When a Ru substitutional on Nb in tetragonal perovskite KNbO3 (1 of 8 replaced) is calculated with hybrid DFT (HSE06) (remark: doubtful: it includes the strain energy of another functional's geometry), the ΔE_sub is 7.23 eV.
We ran DFT-PBEsol on a P substitutional on S (next to 4 Cd) in trigonal Cd1 Hg1 S1 Se1 in P3m1, #156 (1 of 9 replaced) and found that its ΔE_sub is 2.22 eV.
We ran hybrid DFT (HSE06) on a Ge substitutional on P in monoclinic Al1 F1 Na1 O4 P1 in C2/c, #15 (1 of 4 replaced) and found that its ΔE_sub is 5.75 eV.
We ran mBEEF on Hg substituting for Al in hcp Al in P63/mmc (1 in 48) (remark: doubtful: it includes the strain energy of another functional's geometry) and found that its ΔE_sub is 0.47 eV.